Relaxed structures from a DFT study of Sc on Ga's site at the threading edge (a-type) dislocation in GaN (P63mc)

They can include metastable forms and reference structures, such as a clean host or a free molecule. Learned potentials proposed many of the starting structures, and made any amorphous part.

The defect in the perfect supercell (Ga335N336Sc), relaxed in r2SCAN:
672
Lattice="17.5099 -19.2996 0 20.6935 19.2996 0 0 0 10.3674" pbc="T T T"
N 22.288 -14.703 1.948
N 11.141 -11.946 1.948
N 14.322 -11.943 1.949
N 17.51 -11.944 1.947
N 20.697 -11.943 1.949
N 23.879 -11.946 1.948
N 9.55 -9.19 1.948
N 12.732 -9.188 1.949
N 15.917 -9.188 1.948
N 19.103 -9.188 1.948
N 22.288 -9.187 1.948
N 25.47 -9.189 1.948
N 7.959 -6.434 1.948
N 11.142 -6.432 1.948
N 14.326 -6.432 1.948
N 17.51 -6.432 1.948
N 20.694 -6.432 1.948
N 23.878 -6.432 1.948
N 27.061 -6.433 1.948
N 30.244 -6.434 1.948
N 6.368 -3.678 1.948
N 9.551 -3.676 1.948
N 12.735 -3.676 1.948
N 15.918 -3.675 1.948
N 19.102 -3.675 1.948
N 22.285 -3.675 1.948
N 25.469 -3.676 1.948
N 28.652 -3.677 1.948
N 31.835 -3.678 1.948
N 4.778 -0.921 1.947
N 7.961 -0.919 1.948
N 11.144 -0.919 1.948
N 14.327 -0.919 1.948
N 17.51 -0.919 1.948
N 20.693 -0.919 1.948
N 23.877 -0.919 1.948
N 27.06 -0.919 1.948
N 30.242 -0.92 1.948
N 33.425 -0.921 1.947
N 6.373 1.839 1.949
N 9.554 1.838 1.949
N 12.736 1.838 1.948
N 15.919 1.838 1.948
N 19.102 1.838 1.948
N 22.285 1.838 1.948
N 25.467 1.838 1.948
N 28.649 1.838 1.948
N 31.83 1.839 1.949
N 7.961 4.596 1.948
N 11.144 4.595 1.948
N 14.327 4.595 1.948
N 17.51 4.595 1.948
N 20.693 4.595 1.948
N 23.876 4.595 1.948
N 27.059 4.595 1.948
N 30.242 4.596 1.948
N 33.425 4.597 1.947
N 9.552 7.353 1.948
N 12.735 7.352 1.948
N 15.918 7.351 1.948
N 19.102 7.351 1.948
N 22.285 7.351 1.948
N 25.468 7.352 1.948
N 28.651 7.352 1.948
N 11.143 10.109 1.948
N 14.326 10.108 1.948
N 17.51 10.108 1.948
N 20.694 10.108 1.948
N 23.877 10.108 1.948
N 27.06 10.108 1.948
N 15.917 12.863 1.949
N 19.102 12.864 1.948
N 22.286 12.864 1.948
N 25.47 12.864 1.949
N 17.508 15.618 1.95
N 20.694 15.62 1.947
N 23.879 15.618 1.949
N 17.511 -17.462 2.025
N 15.918 -14.7 1.951
N 19.103 -14.7 1.951
N 1.596 -0.922 1.95
N 36.608 -0.923 1.951
N 3.188 1.836 1.951
N 35.015 1.836 1.95
Ga 14.324 -15.622 2.583
Ga 17.51 -15.615 2.609
Ga 20.696 -15.622 2.584
Ga 12.732 -12.865 2.587
Ga 15.916 -12.86 2.587
Ga 19.104 -12.86 2.587
Ga 22.287 -12.865 2.587
Ga 11.142 -10.108 2.587
Ga 14.325 -10.105 2.588
Ga 17.51 -10.106 2.587
Ga 20.695 -10.105 2.588
Ga 23.878 -10.108 2.587
Ga 27.061 -10.109 2.587
Ga 9.551 -7.352 2.587
Ga 12.734 -7.35 2.587
Ga 15.918 -7.35 2.587
Ga 19.102 -7.35 2.587
Ga 22.286 -7.35 2.587
Ga 25.469 -7.352 2.587
Ga 28.652 -7.353 2.587
Ga 4.778 -4.598 2.588
Ga 7.96 -4.596 2.587
Ga 11.143 -4.594 2.587
Ga 14.326 -4.594 2.587
Ga 17.51 -4.594 2.587
Ga 20.694 -4.594 2.587
Ga 23.877 -4.594 2.587
Ga 27.06 -4.595 2.587
Ga 30.243 -4.596 2.587
Ga 3.188 -1.843 2.587
Ga 6.37 -1.839 2.587
Ga 9.552 -1.838 2.587
Ga 12.735 -1.838 2.587
Ga 15.918 -1.838 2.587
Ga 19.102 -1.838 2.587
Ga 22.285 -1.838 2.587
Ga 25.468 -1.838 2.587
Ga 28.651 -1.839 2.587
Ga 31.834 -1.84 2.587
Ga 35.015 -1.843 2.587
Ga 1.6 0.914 2.609
Ga 4.782 0.917 2.587
Ga 7.963 0.919 2.588
Ga 11.145 0.919 2.587
Ga 14.327 0.919 2.587
Ga 17.51 0.919 2.587
Ga 20.693 0.919 2.587
Ga 23.876 0.919 2.587
Ga 27.058 0.919 2.587
Ga 30.24 0.918 2.588
Ga 33.422 0.917 2.587
Ga 36.604 0.914 2.608
Ga 6.37 3.677 2.587
Ga 9.553 3.676 2.587
Ga 12.736 3.676 2.587
Ga 15.919 3.676 2.587
Ga 19.102 3.676 2.587
Ga 22.285 3.676 2.587
Ga 25.468 3.676 2.587
Ga 28.651 3.676 2.587
Ga 31.834 3.677 2.587
Ga 7.961 6.434 2.587
Ga 11.144 6.433 2.587
Ga 14.327 6.433 2.587
Ga 17.51 6.433 2.587
Ga 20.693 6.433 2.587
Ga 23.877 6.433 2.587
Ga 27.06 6.433 2.587
Ga 30.243 6.434 2.587
Ga 12.735 9.19 2.587
Ga 15.918 9.189 2.587
Ga 19.102 9.189 2.587
Ga 22.285 9.189 2.587
Ga 25.469 9.19 2.587
Ga 28.652 9.19 2.587
Ga 14.325 11.945 2.587
Ga 17.51 11.945 2.587
Ga 20.694 11.945 2.587
Ga 23.877 11.946 2.587
Ga 27.062 11.946 2.587
Ga 15.916 14.701 2.588
Ga 19.102 14.702 2.587
Ga 22.286 14.702 2.587
Ga 20.694 17.459 2.584
N 14.324 -15.622 4.537
N 20.696 -15.622 4.537
N 12.733 -12.865 4.54
N 15.917 -12.86 4.539
N 19.103 -12.861 4.539
N 22.287 -12.865 4.54
N 11.142 -10.108 4.54
N 14.325 -10.106 4.54
N 17.51 -10.107 4.54
N 20.695 -10.106 4.54
N 23.878 -10.108 4.54
N 27.061 -10.109 4.54
N 9.551 -7.352 4.54
N 12.734 -7.35 4.54
N 15.918 -7.35 4.54
N 19.102 -7.35 4.54
N 22.286 -7.35 4.54
N 25.469 -7.352 4.54
N 28.652 -7.353 4.54
N 4.778 -4.598 4.54
N 7.96 -4.596 4.54
N 11.143 -4.595 4.54
N 14.326 -4.594 4.54
N 17.51 -4.594 4.54
N 20.694 -4.594 4.54
N 23.877 -4.594 4.54
N 27.06 -4.595 4.54
N 30.243 -4.596 4.54
N 3.188 -1.842 4.539
N 6.369 -1.839 4.54
N 9.552 -1.838 4.54
N 12.735 -1.838 4.54
N 15.918 -1.838 4.54
N 19.102 -1.837 4.54
N 22.285 -1.838 4.54
N 25.468 -1.838 4.54
N 28.651 -1.839 4.54
N 31.834 -1.839 4.54
N 35.016 -1.842 4.539
N 4.781 0.917 4.539
N 7.963 0.918 4.54
N 11.145 0.919 4.54
N 14.327 0.919 4.54
N 17.51 0.919 4.54
N 20.693 0.919 4.54
N 23.876 0.919 4.54
N 27.059 0.919 4.54
N 30.241 0.918 4.54
N 33.422 0.917 4.539
N 6.369 3.677 4.54
N 9.552 3.676 4.54
N 12.736 3.676 4.54
N 15.918 3.676 4.54
N 19.102 3.676 4.54
N 22.285 3.676 4.54
N 25.468 3.676 4.54
N 28.651 3.676 4.54
N 31.834 3.677 4.54
N 7.96 6.434 4.54
N 11.143 6.433 4.54
N 14.327 6.433 4.54
N 17.51 6.433 4.54
N 20.693 6.433 4.54
N 23.877 6.433 4.54
N 27.06 6.433 4.54
N 30.243 6.434 4.54
N 12.734 9.19 4.54
N 15.918 9.189 4.54
N 19.102 9.189 4.54
N 22.285 9.189 4.54
N 25.469 9.19 4.54
N 28.652 9.19 4.54
N 14.325 11.946 4.54
N 17.51 11.946 4.54
N 20.694 11.946 4.54
N 23.878 11.946 4.54
N 27.062 11.946 4.54
N 15.916 14.701 4.54
N 19.102 14.702 4.54
N 22.286 14.702 4.54
N 20.694 17.458 4.537
N 17.51 -15.617 4.562
N 1.598 0.915 4.562
N 36.606 0.915 4.562
Ga 17.51 -17.462 5.191
Ga 15.911 -14.698 5.178
Ga 19.109 -14.698 5.178
Ga 22.287 -14.703 5.179
Ga 11.141 -11.946 5.179
Ga 14.324 -11.944 5.178
Ga 17.51 -11.945 5.179
Ga 20.696 -11.944 5.178
Ga 23.879 -11.946 5.179
Ga 9.55 -9.19 5.179
Ga 12.733 -9.188 5.179
Ga 15.918 -9.188 5.179
Ga 19.102 -9.188 5.179
Ga 22.287 -9.188 5.179
Ga 25.47 -9.19 5.179
Ga 7.959 -6.434 5.179
Ga 11.142 -6.432 5.179
Ga 14.326 -6.432 5.179
Ga 17.51 -6.432 5.179
Ga 20.694 -6.432 5.179
Ga 23.878 -6.432 5.179
Ga 27.061 -6.433 5.179
Ga 30.244 -6.434 5.179
Ga 6.368 -3.677 5.179
Ga 9.551 -3.676 5.179
Ga 12.735 -3.676 5.179
Ga 15.918 -3.675 5.179
Ga 19.102 -3.675 5.179
Ga 22.285 -3.675 5.179
Ga 25.469 -3.676 5.179
Ga 28.652 -3.677 5.179
Ga 31.835 -3.678 5.179
Ga 1.594 -0.929 5.178
Ga 4.778 -0.92 5.179
Ga 7.961 -0.919 5.179
Ga 11.144 -0.919 5.179
Ga 14.327 -0.919 5.179
Ga 17.51 -0.919 5.179
Ga 20.693 -0.919 5.179
Ga 23.877 -0.919 5.179
Ga 27.06 -0.919 5.179
Ga 30.243 -0.92 5.179
Ga 33.426 -0.92 5.179
Ga 36.609 -0.929 5.178
Ga 3.194 1.841 5.178
Ga 6.372 1.838 5.178
Ga 9.554 1.838 5.179
Ga 12.736 1.838 5.179
Ga 15.919 1.838 5.179
Ga 19.102 1.838 5.179
Ga 22.285 1.838 5.179
Ga 25.467 1.838 5.179
Ga 28.65 1.838 5.179
Ga 31.832 1.838 5.178
Ga 35.01 1.841 5.178
Ga 7.961 4.596 5.179
Ga 11.144 4.595 5.179
Ga 14.327 4.595 5.179
Ga 17.51 4.595 5.179
Ga 20.693 4.595 5.179
Ga 23.877 4.595 5.179
Ga 27.06 4.595 5.179
Ga 30.243 4.596 5.179
Ga 33.426 4.596 5.178
Ga 9.552 7.353 5.179
Ga 12.735 7.352 5.179
Ga 15.918 7.352 5.179
Ga 19.102 7.351 5.179
Ga 22.285 7.352 5.179
Ga 25.468 7.352 5.179
Ga 28.652 7.352 5.179
Ga 11.143 10.109 5.179
Ga 14.326 10.108 5.179
Ga 17.51 10.108 5.179
Ga 20.694 10.108 5.179
Ga 23.877 10.108 5.179
Ga 27.061 10.108 5.179
Ga 15.917 12.864 5.179
Ga 19.102 12.864 5.179
Ga 22.286 12.864 5.179
Ga 25.47 12.864 5.179
Ga 17.508 15.619 5.178
Ga 20.694 15.621 5.179
Ga 23.879 15.62 5.178
N 15.906 -14.694 7.126
N 19.114 -14.694 7.126
N 22.289 -14.702 7.133
N 11.14 -11.946 7.132
N 14.322 -11.942 7.131
N 17.51 -11.945 7.133
N 20.698 -11.942 7.131
N 23.88 -11.946 7.132
N 9.55 -9.19 7.132
N 12.732 -9.187 7.132
N 15.917 -9.188 7.132
N 19.102 -9.188 7.132
N 22.288 -9.187 7.132
N 25.47 -9.189 7.132
N 7.959 -6.434 7.132
N 11.142 -6.432 7.132
N 14.326 -6.432 7.132
N 17.51 -6.432 7.132
N 20.694 -6.432 7.132
N 23.878 -6.432 7.132
N 27.061 -6.433 7.132
N 30.244 -6.434 7.132
N 6.368 -3.678 7.132
N 9.551 -3.676 7.132
N 12.735 -3.675 7.132
N 15.918 -3.675 7.132
N 19.102 -3.675 7.132
N 22.285 -3.675 7.132
N 25.469 -3.676 7.132
N 28.652 -3.677 7.132
N 31.835 -3.678 7.132
N 1.595 -0.935 7.126
N 4.777 -0.92 7.133
N 7.961 -0.919 7.132
N 11.144 -0.919 7.132
N 14.327 -0.919 7.132
N 17.51 -0.919 7.132
N 20.693 -0.919 7.132
N 23.877 -0.919 7.132
N 27.059 -0.919 7.132
N 30.242 -0.92 7.132
N 33.426 -0.92 7.133
N 36.609 -0.935 7.126
N 3.199 1.843 7.126
N 6.374 1.839 7.131
N 9.555 1.839 7.132
N 12.736 1.838 7.132
N 15.919 1.838 7.132
N 19.102 1.838 7.132
N 22.284 1.838 7.132
N 25.467 1.838 7.132
N 28.649 1.839 7.132
N 31.829 1.839 7.131
N 35.005 1.843 7.126
N 7.962 4.596 7.132
N 11.145 4.595 7.132
N 14.327 4.595 7.132
N 17.51 4.595 7.132
N 20.693 4.595 7.132
N 23.876 4.595 7.132
N 27.059 4.595 7.132
N 30.242 4.596 7.132
N 33.424 4.597 7.132
N 9.553 7.353 7.132
N 12.735 7.352 7.132
N 15.918 7.351 7.132
N 19.102 7.351 7.132
N 22.285 7.351 7.132
N 25.468 7.352 7.132
N 28.651 7.352 7.132
N 11.143 10.109 7.132
N 14.326 10.107 7.132
N 17.51 10.107 7.132
N 20.694 10.107 7.132
N 23.877 10.108 7.132
N 27.06 10.108 7.132
N 15.917 12.863 7.132
N 19.102 12.863 7.132
N 22.286 12.863 7.132
N 25.47 12.863 7.132
N 17.507 15.617 7.131
N 20.694 15.619 7.133
N 23.88 15.617 7.131
N 17.51 -17.462 7.168
Ga 14.323 -15.622 7.772
Ga 17.51 -15.59 7.753
Ga 20.697 -15.621 7.772
Ga 12.732 -12.864 7.77
Ga 15.914 -12.857 7.771
Ga 19.106 -12.857 7.771
Ga 22.288 -12.864 7.77
Ga 11.141 -10.108 7.771
Ga 14.324 -10.105 7.77
Ga 17.51 -10.106 7.771
Ga 20.696 -10.104 7.77
Ga 23.879 -10.108 7.771
Ga 27.061 -10.109 7.771
Ga 9.551 -7.352 7.771
Ga 15.918 -7.35 7.771
Ga 25.469 -7.351 7.771
Ga 28.652 -7.353 7.771
Ga 12.734 -7.35 7.771
Ga 19.102 -7.35 7.771
Ga 22.286 -7.35 7.771
Ga 4.778 -4.599 7.77
Ga 7.96 -4.596 7.771
Ga 11.143 -4.594 7.771
Ga 14.326 -4.594 7.771
Ga 17.51 -4.594 7.771
Ga 20.694 -4.594 7.771
Ga 23.877 -4.594 7.771
Ga 27.06 -4.595 7.771
Ga 30.243 -4.596 7.771
Ga 3.189 -1.847 7.771
Ga 6.37 -1.84 7.771
Ga 9.553 -1.838 7.771
Ga 12.736 -1.838 7.771
Ga 15.919 -1.838 7.771
Ga 19.102 -1.837 7.771
Ga 22.285 -1.838 7.771
Ga 25.468 -1.838 7.771
Ga 28.651 -1.839 7.771
Ga 31.833 -1.84 7.771
Ga 35.014 -1.847 7.771
Ga 1.621 0.902 7.753
Ga 4.785 0.918 7.771
Ga 7.964 0.919 7.77
Ga 11.145 0.919 7.771
Ga 14.328 0.919 7.771
Ga 17.51 0.919 7.771
Ga 20.693 0.919 7.771
Ga 23.876 0.919 7.771
Ga 27.058 0.919 7.771
Ga 30.239 0.919 7.77
Ga 33.418 0.918 7.771
Ga 36.582 0.902 7.753
Ga 6.37 3.677 7.77
Ga 9.553 3.676 7.771
Ga 12.736 3.676 7.771
Ga 15.919 3.676 7.771
Ga 19.102 3.676 7.771
Ga 22.285 3.676 7.771
Ga 25.468 3.676 7.771
Ga 28.65 3.676 7.771
Ga 31.833 3.677 7.77
Ga 7.961 6.434 7.771
Ga 11.144 6.433 7.771
Ga 14.327 6.433 7.771
Ga 17.51 6.433 7.771
Ga 20.693 6.433 7.771
Ga 23.877 6.433 7.771
Ga 27.06 6.433 7.771
Ga 30.243 6.434 7.771
Ga 12.735 9.189 7.771
Ga 15.918 9.189 7.771
Ga 19.102 9.189 7.771
Ga 22.285 9.189 7.771
Ga 25.469 9.189 7.771
Ga 28.652 9.19 7.771
Ga 14.325 11.945 7.771
Ga 17.509 11.945 7.771
Ga 20.694 11.945 7.771
Ga 23.878 11.945 7.771
Ga 27.062 11.945 7.771
Ga 15.916 14.7 7.771
Ga 19.101 14.701 7.77
Ga 22.286 14.701 7.77
Ga 20.694 17.457 7.772
N 14.325 -15.623 9.727
N 20.696 -15.623 9.727
N 17.51 -15.504 9.69
N 12.731 -12.863 9.724
N 22.289 -12.863 9.724
N 15.906 -12.837 9.723
N 19.114 -12.837 9.724
N 11.141 -10.108 9.724
N 14.321 -10.098 9.723
N 17.51 -10.1 9.723
N 20.698 -10.098 9.723
N 23.879 -10.107 9.724
N 27.062 -10.109 9.724
N 9.551 -7.352 9.724
N 25.469 -7.351 9.724
N 28.652 -7.353 9.724
N 12.733 -7.348 9.724
N 15.918 -7.348 9.724
N 19.102 -7.348 9.724
N 22.287 -7.348 9.724
N 4.783 -4.605 9.723
N 7.962 -4.597 9.724
N 11.143 -4.594 9.724
N 14.327 -4.593 9.724
N 17.51 -4.593 9.724
N 20.694 -4.593 9.724
N 23.877 -4.594 9.724
N 27.06 -4.596 9.724
N 30.241 -4.598 9.724
N 3.203 -1.864 9.724
N 35.001 -1.864 9.724
N 6.375 -1.842 9.723
N 9.554 -1.839 9.724
N 12.736 -1.838 9.724
N 15.919 -1.837 9.724
N 19.102 -1.837 9.724
N 22.285 -1.837 9.724
N 25.467 -1.838 9.724
N 28.649 -1.839 9.724
N 31.829 -1.843 9.723
N 1.696 0.858 9.69
N 4.807 0.915 9.724
N 7.971 0.918 9.723
N 11.148 0.919 9.724
N 14.328 0.919 9.724
N 17.51 0.919 9.724
N 20.693 0.919 9.724
N 23.875 0.919 9.724
N 27.056 0.919 9.724
N 30.232 0.917 9.723
N 33.396 0.915 9.723
N 36.508 0.858 9.689
N 6.372 3.677 9.724
N 9.554 3.676 9.724
N 12.736 3.676 9.724
N 15.919 3.676 9.724
N 19.102 3.676 9.724
N 22.285 3.676 9.724
N 25.467 3.676 9.724
N 28.65 3.676 9.724
N 31.831 3.677 9.724
N 7.962 6.434 9.724
N 11.144 6.433 9.724
N 14.327 6.433 9.724
N 17.51 6.432 9.724
N 20.693 6.432 9.724
N 23.877 6.433 9.724
N 27.059 6.433 9.724
N 30.242 6.434 9.724
N 12.734 9.189 9.724
N 15.918 9.189 9.724
N 19.102 9.189 9.724
N 22.285 9.189 9.724
N 25.469 9.189 9.724
N 28.652 9.19 9.724
N 14.324 11.943 9.724
N 17.509 11.944 9.724
N 20.694 11.944 9.724
N 23.878 11.945 9.724
N 27.063 11.944 9.724
N 15.911 14.694 9.723
N 19.101 14.7 9.724
N 22.287 14.7 9.724
N 20.694 17.459 9.727
Sc 17.51 -17.463 10.319
Ga 15.907 -14.668 10.361
Ga 19.114 -14.668 10.361
Ga 22.29 -14.702 10.362
Ga 11.139 -11.946 10.362
Ga 14.316 -11.932 10.364
Ga 17.51 -11.938 10.361
Ga 20.704 -11.932 10.364
Ga 23.881 -11.945 10.362
Ga 9.55 -9.19 10.363
Ga 12.731 -9.184 10.363
Ga 15.917 -9.185 10.362
Ga 19.103 -9.185 10.362
Ga 22.289 -9.184 10.363
Ga 25.471 -9.189 10.363
Ga 7.96 -6.434 10.363
Ga 11.142 -6.431 10.363
Ga 14.326 -6.431 10.363
Ga 17.51 -6.431 10.363
Ga 20.694 -6.431 10.363
Ga 23.879 -6.431 10.363
Ga 27.061 -6.433 10.363
Ga 30.243 -6.435 10.363
Ga 6.37 -3.679 10.362
Ga 9.552 -3.676 10.363
Ga 12.735 -3.675 10.363
Ga 15.918 -3.675 10.363
Ga 19.102 -3.675 10.363
Ga 22.285 -3.675 10.363
Ga 25.469 -3.676 10.363
Ga 28.651 -3.677 10.363
Ga 31.833 -3.68 10.362
Ga 1.618 -0.948 10.361
Ga 4.784 -0.924 10.361
Ga 7.964 -0.92 10.362
Ga 11.145 -0.919 10.363
Ga 14.327 -0.919 10.363
Ga 17.51 -0.919 10.363
Ga 20.693 -0.919 10.363
Ga 23.876 -0.919 10.363
Ga 27.058 -0.919 10.363
Ga 30.24 -0.92 10.362
Ga 33.42 -0.924 10.361
Ga 36.586 -0.948 10.361
Ga 3.221 1.83 10.361
Ga 6.385 1.839 10.364
Ga 9.558 1.839 10.363
Ga 12.737 1.838 10.363
Ga 15.919 1.838 10.363
Ga 19.102 1.838 10.363
Ga 22.284 1.838 10.363
Ga 25.466 1.838 10.363
Ga 28.645 1.838 10.363
Ga 31.818 1.839 10.364
Ga 34.982 1.83 10.361
Ga 7.963 4.597 10.362
Ga 11.145 4.596 10.363
Ga 14.327 4.595 10.363
Ga 17.51 4.595 10.363
Ga 20.693 4.595 10.363
Ga 23.876 4.595 10.363
Ga 27.059 4.596 10.363
Ga 30.241 4.597 10.362
Ga 33.423 4.598 10.362
Ga 9.553 7.353 10.363
Ga 12.735 7.352 10.363
Ga 15.918 7.351 10.363
Ga 19.102 7.351 10.363
Ga 22.285 7.351 10.363
Ga 25.468 7.352 10.363
Ga 28.651 7.352 10.363
Ga 11.143 10.109 10.363
Ga 14.326 10.107 10.363
Ga 17.51 10.107 10.363
Ga 20.694 10.107 10.363
Ga 23.877 10.107 10.363
Ga 27.061 10.107 10.363
Ga 15.915 12.86 10.363
Ga 19.102 12.862 10.363
Ga 22.285 12.862 10.363
Ga 25.472 12.86 10.363
Ga 17.502 15.607 10.364
Ga 20.694 15.618 10.362
Ga 23.885 15.607 10.364
